Calculated properties

| Crystal | Symmetry | Case | Method | Remark | Result |
|---|---|---|---|---|---|
| Ti3Ta3Si4 | Amm2 | - | HISS | - | electronic DOS in a window of about ±0.2 eV centered on the Fermi energy 0.240 states/eV per atom |
| Mo$_{3}$Cr | Immm, orthorhombic | -1% biaxial strain in the (001) plane | r²SCAN | - | electronic DOS in a window of about ±0.2 eV centered on the Fermi energy 0.607 states/eV per atom; average v$_{F}$ 6.414 10⁵ m/s; E$_{strained}$ − E$_{unstrained}$ 4.035 meV atom⁻¹; average in-plane stress (tensile positive) -4.707 GPa |
| Co$_{3}$Si | P6$_{3}$/mmc, hexagonal | +2.4% uniaxial strain along [0001], other dimensions held | rVV10 | - | electronic DOS in a window of about ±0.2 eV centered on the Fermi energy 1.215 states/eV per atom; E$_{strained}$ − E$_{unstrained}$ 8.153 meV atom⁻¹; uniaxial normal stress (compression negative) 10.34 GPa |
| Gd3GaO | Pm-3m | -3.6% uniaxial strain along [001], other dimensions held | GGA-PBEsol | not the ground state | electronic DOS in a window of about ±0.2 eV centered on the Fermi energy 0.906 states/eV per atom; spin polarization ratio near the Fermi energy -47.08 %; max. atomic spin moment m$_{s}$ 6.894 Bohr magnetons; E$_{strained}$ − E$_{unstrained}$ 16.25 meV atom⁻¹; uniaxial normal stress (compression negative) -7.466 GPa |
| Ti2Mo2N3 | I4/mmm | - | HSE | - | electronic DOS in a window of about ±0.2 eV centered on the Fermi energy 0.295 states/eV per atom; G$_{VRH}$ 192.8 GPa; VRH-averaged elastic modulus E 482.0 GPa; elastic stiffness c11 682.3 GPa; elastic stiffness c12 115.6 GPa; elastic stiffness c13 154.2 GPa |
| MgIn$_{8}$ | I4/mmm, tetragonal | - | r²SCAN | doubtful | electronic DOS in a window of about ±0.2 eV centered on the Fermi energy 0.385 states/eV per atom |
| ordered AgNiAs$_{0.5}$P$_{0.5}$ | P4mm, tetragonal | - | MS-PBEl | - | electronic DOS in a window of about ±0.2 eV centered on the Fermi energy 0.690 states/eV per atom |
| ordered NbGe$_{0.75}$Sn$_{0.25}$ | Pm, monoclinic | - | r2SCAN+SOC | - | electronic DOS in a window of about ±0.2 eV centered on the Fermi energy 0.613 states/eV per atom |
| ZrTaIr6 | P4/mmm | - | HSE | - | electronic DOS in a window of about ±0.2 eV centered on the Fermi energy 0.327 states/eV per atom |
| MgZr$_{2}$Sn | P4/mmm, tetragonal | - | WC | - | electronic DOS in a window of about ±0.2 eV centered on the Fermi energy 0.821 states/eV per atom; average v$_{F}$ 4.010 10⁵ m/s |
| Hf$_{3}$Ru$_{2}$Ni | P4/mmm, tetragonal | - | r2SCAN+rVV10 | - | electronic DOS in a window of about ±0.2 eV centered on the Fermi energy 0.647 states/eV per atom |
| In$_{3}$NAs$_{2}$ | P3m1, trigonal | - | PBEsol+SOC | - | electronic DOS in a window of about ±0.2 eV centered on the Fermi energy 0.123 states/eV per atom |